| compound | space group | expt. | theory | remark | ΔH$_{f}$ [eV per atom] |
|---|---|---|---|---|---|
| orthorhombic Sn$_{5}$In$_{7}$ | Pmm2 | - | PET-MAD-S 1.6 (machine-learned potential) | doubtful: it relaxed to a cell whose proportions differ from the given one's by over 8% | 0.09 |
| trigonal Mo$_{2}$CrNbC$_{2}$N$_{2}$ | P$\bar{3}$m1 | - | DFT-PBEsol | - | -0.45 |
| monoclinic ordered La$_{2}$Ru$_{2}$Al$_{0.5}$Ga$_{0.5}$ | C2 | - | PET-OMat-S (machine-learned potential) | - | -0.39 |
| orthorhombic ordered Ga$_{0.5}$Al$_{0.5}$P | Pmm2 | - | DFT-PBEsol | - | -0.49 |
| ScHfCu4Ga2 | P4/mmm | - | DFT (LDA) | doubtful: it relaxed to a cell whose proportions differ from the given one's by over 8% | -0.16 |
| hexagonal dimanganese nitride (Mn$_{2}$N) | P6$_{3}$/mmc | - | TM | doubtful: the cell isn't fully relaxed | -0.32 |
| cubic TlCaNaSi | F$\bar{4}$3m | - | rev-vdW-DF2 | - | -0.16 |
| tetragonal Bi$_{3}$Sn$_{3}$Pd | I4mm | - | DFT-PBEsol | - | -0.08 |
| hexagonal plutonium(III) chloride (PuCl$_{3}$) | P6$_{3}$/m | formation enthalpy -226.8 kcal/mol, or -2.459 eV/atom (298 K) | DFT-r2SCAN | doubtful: it includes the strain energy of another functional's geometry | -2.41 |
| NaZnP | P-6m2 | - | DFT-r2SCAN | - | -0.51 |
| monoclinic PtTiS$_{2}$Se$_{2}$ | Pm | - | rev-vdW-DF2 | - | -0.81 |
| orthorhombic FeMnNi$_{2}$ | Pmm2 | - | DFT-HSE06 | doubtful: it includes the strain energy of another functional's geometry | 0.00 |
| tetragonal ordered PdCoSi$_{0.75}$Ge$_{0.25}$ | I4mm | - | DFT-r2SCAN | - | -0.39 |
| CBrN | I4mm | CBrN (Pmmn): formation enthalpy 33.58 kcal/mol (298 K) | N12 | doubtful: it includes the strain energy of another functional's geometry | 0.45 |
| rhombohedral VBaF$_{6}$ | R$\bar{3}$m | - | DFT-PBEsol | - | -3.27 |
| CrPt4NiP | P4/mmm | - | DFT-PBEsol | - | -0.30 |